{"formula": "ordered Hf0.5Ti0.5N", "sg": "R3m", "xc": "PBEsol", "remark": "without LO-TO splitting", "top optical phonon [cm⁻¹]": 556}
{"formula": "AlPtNb6", "sg": "Pm-3", "xc": "PBEsol", "energy of formation [eV per atom]": -0.3}